According to r2SCAN on r2SCAN+rVV10 geometries, a surface Hf atom (bonded to 6 O, and to O of the adsorbate; 1.6 Å below the adsorbate-free surface's top heavy atom) beside reacted CoCp(CO)2 (turned into C7H7CoNO2 (with NH2 from the slab, on Hf)) on amino-functionalized (001) facet of monoclinic-phase HfO2, carrying 3.8 NH2 bridges and 3.8 OH bridges per nm² (coverage 0.95 per nm²) (remark: the surface is metastable, as it has a lower form; other products may be lower) has a Bader charge of Hf (ground state) of 2.63 e.
According to PBE0-D3(BJ)/SMD//B3LYP-D4, hydrolytic cleavage of the silicon–oxygen bond of the SiO2 model compound Si(OSiH3)F2-OSiH3 by H3O⁺ in aqueous acid (2 further explicit waters, etchant at 1 mol/L, associative path) (remark: this method missed its lab check; the change with temperature is unreliable; a lower path may exist; probably too high, as the hydronium must stay beside the bond) has a log10 of the Eyring rate per bond in s⁻¹ (80 °C, 1 mol/L of etchant) of -1.6 and a log10 of the Eyring rate per bond in s⁻¹ (160 °C, 1 mol/L of etchant) of -0.6.
According to r2SCAN+rVV10, the band of the bend of NH bonded to two Si (mixed with the antisymmetric Si-N stretch of NH bonded to two Si; the higher in wavenumber of 2 such; 4 modes per cell) on amorphous Si3N4 with 4.3 F and 4.3 NH per nm² (1.2 nm² cell) (remark: one small patch, and a learned potential made the glass) has a share of the named motion in the band of 78 %.
According to RPBE on rescaled r2SCAN geometries, a self-supporting film (orientation (101), thickness 0.38 nm) of tetragonal W2N (ditungsten nitride) (I4_1/amd) (6 atomic layers, both faces W-terminated and cut 0.94 Å above the next N/W layer, 300 K, current along [010]) (remark: not checked against measurements) has a ballistic conductance per width of 3.47 G₀/nm, a ballistic conductance per cross-sectional area of 0.708 ×10¹⁵ S/m², a ratio to the bulk's ballistic conductance per area of 0.802 and a ratio to the bulk's conductivity (at the same constant relaxation time) of 0.369.
According to r2SCAN+rVV10, an Al atom (bonded to 3 Cl, and to O of the surface) of intact adsorbed AlCl3 on amorphous Si2N2O (NH2: 1.7 nm⁻², OH: 3.4 nm⁻², NH: 3.4 nm⁻²) (coverage 0.85 per nm²) (remark: one small patch, and a learned potential made the glass; the surface is metastable, as it has a lower form; a bond of the surface opens) has a shortest bond length Al-Cl of 2.12 Å, a longest bond length Al-Cl of 2.18 Å, a bond length Al-O (to the surface) of 1.76 Å and a height above the adsorbate-free surface's top heavy atom of 1.2 Å.
According to LAK ΔSCF on r2SCAN geometries, a Zn atom (neighbours O at 1.89, 2.06 and 2.08 Å; H at 1.74 Å; nearest metal Zn at 2.94 Å; 1.74 Å from the defect) at an O vacancy holding two H (charge +2; as one H on metal and a hydroxyl; the missing O was bonded to 1 In and 2 Zn; nearest metals Zn at 1.7 Å, In at 2.1 Å, Zn at 2.5 Å, In at 3.4 Å and In at 3.5 Å) in amorphous ternary oxide containing indium and zinc in a mole ratio of 2 to 1 (remark: not checked against measurements; a learned potential made the glass; without the cell's charged background, about 0.2 eV higher per unit of positive charge) has a core-level Zn 2p binding-energy shift (relative to its element's mean in the defect-free film) of 0.84 eV.
According to HSE06, a Pt_Ge center in tetragonal germanium(IV) oxide (charge +1, spin 1/2, about D2h symmetry, nucleus: Pt with 6 O at 1.91 to 1.95 Å, part of the defect and with the most spin) (remark: transition-metal guests' couplings missed their lab check; much of the isotropic part may be the PAW potential's error; the orbital term is left out, and may be large) has an isotropic ¹⁹⁵Pt hyperfine coupling a of -568 MHz.
At the r2SCAN-D4//ωB97X-D3(BJ) level, the gas-phase formation of SiCl3CH3 and InH(CH3)2 from SiHCl3 and In(CH3)3 via ligand exchange (remark: not checked against measurements) shows an activation enthalpy at 298 K (from separated reactants, singlet path) of 80.0 kJ/mol.